Simulation summary

α-cristobalite SiO2(101) surface with 4.9 single silanol groups per nm², C atom (in C4H12NO3Si; bonded to 3 H and Si) of the adsorbed product of the step O-SiMe2(NMe2)* + O3 → O-SiMe(NMe2)(CH2-OOOH)* (earlier: SiMe2(NMe2)2 binds at O-H and loses NMe2 as HNMe2), surface coverage 0.61 nm⁻² by r2SCAN ΔSCF on r2SCAN+rVV10 geometries (remark: its lab check passed, but had no case like this; the product may have lower forms) -> core-level C 1s binding energy (from the vacuum level of the adsorbate-free surface, calibrated to one measured line) 290.13 eV
clean α-Al2O3(0001), C atom (bonded to 3 H and C; one of 2 alike) of intact adsorbed ZnEt2, surface coverage 0.73 nm⁻² by PBEsol ΔSCF on r2SCAN+rVV10 geometries (remark: its lab check passed, but had no case like this; at best metastable, as a reacted form is lower) -> core-level C 1s binding energy (from the vacuum level of the adsorbate-free surface, calibrated to one measured line) 290.15 eV
bare Mo(110) slab, C atom (bonded to H, 2 C and Ru; one of 2 alike) of intact adsorbed RuCp2, surface coverage 0.89 nm⁻² by PBEsol ΔSCF on r2SCAN+rVV10 geometries (remark: its lab check passed, but had no case like this; partly dissociated, with a bond stretched by over 18%) -> core-level C 1s binding energy (from the Fermi level, calibrated to one measured line) 284.29 eV
Ru(0001)-p(2×2)-O (θ = 1/4, hcp sites), C atom (bonded to H and 2 C, and to Ru of the surface) of intact adsorbed Pt(MeCp)Me3, surface coverage 0.99 nm⁻² by RPBE ΔSCF on r2SCAN+rVV10 geometries (remark: its lab check passed, but had no case like this; partly dissociated, with a bond stretched by over 18%) -> core-level C 1s binding energy (from the Fermi level, calibrated to one measured line) 283.40 eV
bare AlN (10-10) substrate, C atom (bonded to H, 2 C and Ru; one of 5 alike) of intact adsorbed RuCp2, surface coverage 1.08 nm⁻² by HSE06 ΔSCF on r2SCAN+rVV10 geometries (remark: its lab check passed, but had no case like this; partly dissociated, with a bond stretched by over 18%) -> core-level C 1s binding energy (from the vacuum level of the adsorbate-free surface, calibrated to one measured line) 290.97 eV
Si3N4(0001) (β phase, NH2: 6.0 nm⁻², NH: 6.0 nm⁻²), C atom (in C5MoO5; bonded to O and Mo; C-O 1.15 Å, C-Mo 2.04 Å; one of 4 alike) of the adsorbed product of the step Mo(CO)6 → Mo(CO)5* + CO, surface coverage 0.67 nm⁻² by HSE06 ΔSCF on r2SCAN+rVV10 geometries (remark: its lab check passed, but had no case like this; the product may have lower forms) -> core-level C 1s binding energy (from the vacuum level of the adsorbate-free surface, calibrated to one measured line) 291.22 eV
bare cubic TaN(100), distorted, C atom (in C3H9Si; bonded to 3 H and Si; one of 3 alike) of reacted SiMe3(NMe2) (split into C3H9Si (on N) and C2H6N (on Ta)), coverage 0.65 per nm² by PBEsol ΔSCF on r2SCAN+rVV10 geometries (remark: its lab check passed, but had no case like this; the thin slab distorts; the surface is metastable, as it has a lower form; the slab is probably too thin, so it may be 0.4 eV off; other products may be lower) -> core-level C 1s binding energy (from the Fermi level, calibrated to one measured line) 284.97 eV
bare Co(0001) slab, C atom (in C2H5S; bonded to 3 H and C) of the adsorbed product of the step EtSH → SEt* + H* (EtSH dissociates at a bond to H), surface coverage 1.19 nm⁻² by RPBE ΔSCF on r2SCAN+rVV10 geometries (remark: its lab check passed, but had no case like this; the product may have lower forms; the hole is probably overscreened in this small cell) -> core-level C 1s binding energy (from the Fermi level, calibrated to one measured line) 284.85 eV
pristine (-111) facet of m-HfO2, C atom (bonded to 2 H and C, and to Hf of the surface; one of 2 alike) of intact adsorbed C2H4, surface coverage 0.76 nm⁻² by HSE06 ΔSCF on r2SCAN+rVV10 geometries (remark: its lab check passed, but had no case like this) -> core-level C 1s binding energy (from the vacuum level of the adsorbate-free surface, calibrated to one measured line) 290.20 eV
Ir(111), with a quarter layer of O in fcc hollows (2×2), C atom (bonded to O, and to Ir of the surface) of intact adsorbed CO, coverage 0.98 per nm² by PBEsol ΔSCF on r2SCAN+rVV10 geometries -> core-level C 1s binding energy (from the Fermi level, calibrated to one measured line) 286.10 eV
Si(100)-(2×1) slab with one OH at the same end of every dimer in a row and one H at the opposite end, C atom (in C12H33HfN4; bonded to 3 H and N; one of 4 alike) of reacted Hf(NEtMe)4 (turned into C12H33HfN4 (with H from the slab, on O)), surface coverage 0.42 nm⁻² by r2SCAN ΔSCF on r2SCAN+rVV10 geometries (remark: its lab check passed, but had no case like this; other products may be lower) -> core-level C 1s binding energy (from the vacuum level of the adsorbate-free surface, calibrated to one measured line) 289.47 eV
bare Rh(111) slab, C atom (in CO; bonded to O, and to 3 Rh of the surface; one of 2 alike) of reacted dicobalt hexacarbonyl tert-butylacetylene (split into C10H10Co2O4 (on Rh) and 2 × CO (on Rh)), surface coverage 1.01 nm⁻² by PBEsol ΔSCF on r2SCAN+rVV10 geometries (remark: its lab check passed, but had no case like this; other products may be lower) -> core-level C 1s binding energy (from the Fermi level, calibrated to one measured line) 285.40 eV
hydroxylated monoclinic ZrO2(-111), with 4.5 bridging OH per nm², C atom (in C6H4N3; bonded to H and 2 C; one of 4 alike) of reacted benzotriazole (split into C6H4N3 (on Zr) and H (on O)), coverage 0.75 per nm² by r2SCAN ΔSCF on r2SCAN+rVV10 geometries (remark: its lab check passed, but had no case like this; other products may be lower) -> core-level C 1s binding energy (from the vacuum level of the adsorbate-free surface, calibrated to one measured line) 289.63 eV